Calculated properties

According to r²SCAN+U+rVV10, CrMo7Br16Cl8 [Cm] (gap: HSE06, wavelength: 589, thickness: 500) has a calculated Kane energy of the transition across the least direct gap of 0.01 eV.

According to r2SCAN, ZrCuSiAs-type LaZnAsO [P4/nmm] (gap: HSE06, wavelength: 589, thickness: 500) has a calculated Kane energy of the transition across the least direct gap of 0.00 eV.

According to r2SCAN, Li2CaO2 [P-3m1] (gap: HSE06, wavelength: 589, thickness: 500) has a calculated Kane energy of the transition across the least direct gap of 5.36 eV.

According to r2SCAN, MgGa2GeN4 [I-42m] (gap: HSE06, wavelength: 589, thickness: 500) has a calculated Kane energy of the transition across the least direct gap of 3.84 eV.

According to r2SCAN, Si6O11(C4H10N2)(OH)2 [C2/c] (gap: HSE06, wavelength: 589, thickness: 500) has a calculated Kane energy of the transition across the least direct gap of 0.00 eV.

At the r2SCAN level, MgZrF6 [Fm-3m] (gap: HSE06, wavelength: 589, thickness: 500) shows a calculated Kane energy of the transition across the least direct gap of 0.00 eV.

According to r²SCAN+rVV10, HgZn2Te3 [Cc] (gap: HSE06, wavelength: 589, thickness: 500) has a calculated Kane energy of the transition across the least direct gap of 12.86 eV.

According to r2SCAN, Ba2HfS4 [I4/mmm] (gap: G0W0, wavelength: 589, thickness: 500) has a calculated Kane energy of the transition across the least direct gap of 0.00 eV.

At the r²SCAN+U level, CaFe3Ti4O12 [Im-3] (gap: HSE06, wavelength: 589, thickness: 500) shows a calculated Kane energy of the transition across the least direct gap of 0.00 eV.

At the r2SCAN level, BiO(CH4N2)(CH4PO3N2)(CH5PO3N2)2(OH)2 [P1] (gap: HSE06, wavelength: 589, thickness: 500) shows a calculated Kane energy of the transition across the least direct gap of 0.07 eV.

According to r²SCAN+U, La2MgTiO6 [P2_1/c] (gap: HSE06, wavelength: 589, thickness: 500) has a calculated Kane energy of the transition across the least direct gap of 0.08 eV.

According to r2SCAN, wakefieldite (YVO4) (gap: HSE06, wavelength: 589, thickness: 500) has a calculated Kane energy of the transition across the least direct gap of 0.00 eV.

At the r2SCAN level, orthorhombic Y2TiO5 (gap: HSE06, wavelength: 589, thickness: 500) shows a calculated Kane energy of the transition across the least direct gap of 0.78 eV.

According to r2SCAN, Ba2In2O5 [Ima2] (gap: G0W0, wavelength: 589, thickness: 500) has a calculated Kane energy of the transition across the least direct gap of 0.00 eV.

At the r2SCAN level, Cd2ZnS3 [Imm2] (gap: HSE06, wavelength: 589, thickness: 500) shows a calculated Kane energy of the transition across the least direct gap of 2.88 eV.

At the r2SCAN level, Ca4MgO5 [I4] (gap: HSE06, wavelength: 589, thickness: 500) shows a calculated Kane energy of the transition across the least direct gap of 0.16 eV.

According to r2SCAN, CdSb2Se4 [C2/m] (gap: HSE06, wavelength: 589, thickness: 500) has a calculated Kane energy of the transition across the least direct gap of 0.38 eV.

At the r2SCAN level, BaSi4O9 [P-6c2] (gap: G0W0, wavelength: 193, thickness: 500) shows a calculated Kane energy of the transition across the least direct gap of 0.08 eV.

At the r2SCAN level, SrIn2O4 [Pnma] (gap: HSE06, wavelength: 589, thickness: 500) shows a calculated Kane energy of the transition across the least direct gap of 0.00 eV.

At the r2SCAN level, Ag4HgGe2S7 [Cc] (gap: HSE06, wavelength: 589, thickness: 500) shows a calculated Kane energy of the transition across the least direct gap of 1.72 eV.

According to r²SCAN+U, LaNiB3O7 [Cmme] (gap: HSE06, wavelength: 589, thickness: 500) has a calculated Kane energy of the transition across the least direct gap of 0.02 eV.

According to r2SCAN, MgSb2O6 [P4_2/mnm] (gap: G0W0, wavelength: 589, thickness: 500) has a calculated Kane energy of the transition across the least direct gap of 0.00 eV.

According to r²SCAN+rVV10, Ba4TiAs4 [P-43n] (gap: HSE06, wavelength: 589, thickness: 500) has a calculated Kane energy of the transition across the least direct gap of 0.48 eV.

At the r2SCAN level, Sr3GaN3 [P63/m] (gap: HSE06, wavelength: 589, thickness: 500) shows a calculated Kane energy of the transition across the least direct gap of 0.00 eV.

According to r²SCAN+rVV10, Ti4SnO10 [P-1] (gap: HSE06, wavelength: 589, thickness: 500) has a calculated Kane energy of the transition across the least direct gap of 0.00 eV.

According to r2SCAN, chalcopyrite MgSiAs2 [I-42d] (gap: HSE06, wavelength: 589, thickness: 500) has a calculated Kane energy of the transition across the least direct gap of 0.00 eV.

At the r2SCAN level, CoGa2O4 [Fd-3m] (gap: HSE06, wavelength: 589, thickness: 500) shows a calculated Kane energy of the transition across the least direct gap of 0.00 eV.

According to r2SCAN, chalcopyrite MgGeAs2 (gap: HSE06, wavelength: 589, thickness: 500) has a calculated Kane energy of the transition across the least direct gap of 4.32 eV.

At the r2SCAN level, Rb3CuO2 [P21/c] (gap: HSE06, wavelength: 589, thickness: 500) shows a calculated Kane energy of the transition across the least direct gap of 0.00 eV.

According to r2SCAN, double perovskite Ca3TeO6 (gap: HSE06, wavelength: 589, thickness: 500) has a calculated Kane energy of the transition across the least direct gap of 0.00 eV.

According to r²SCAN+rVV10, HfSnS3 [Pnma] (gap: HSE06, wavelength: 589, thickness: 500) has a calculated Kane energy of the transition across the least direct gap of 0.08 eV.

At the r2SCAN level, Ca2SiSe4 [Pnma] (gap: HSE06, wavelength: 589, thickness: 500) shows a calculated Kane energy of the transition across the least direct gap of 0.06 eV.